First-principles data

Compound	Case	Method	Remark	Result
phosphosilicate glass (PSG) with P:Si = 1:8 (Si32P4O74 model)	reaction P=O + HF → P(F)-OH of one molecule with one P=O bond, at one 1.46 Å bond picked as typical, with the attacked P bonded to 4 O, and the double bond's O to 1 P, in the product	r2SCAN+rVV10	the glass is a bond-switching model	q_Bader(attacked P) 3.82 e; AIM charge on the O of the double bond -1.40 e; AIM charge on the fluorine atom from the reactant molecule -0.83 e; net atomic charge of the transferred H from Bader analysis 0.66 e
borophosphosilicate glass with three B and two P to 14 Si (modelled as Si28B6P4O75)	reaction P=O + NH3 → P(NH2)-OH of one molecule with one P=O bond, at one 1.45 Å bond picked as typical, with the attacked P bonded to O at 1.45, O at 1.56, O at 1.57 and O at 1.58 Å, and the double bond's O to 1 P, before the molecule comes	r2SCAN+rVV10	the glass is a bond-switching model	q_Bader(attacked P) 3.77 e; AIM charge on the O of the double bond -1.46 e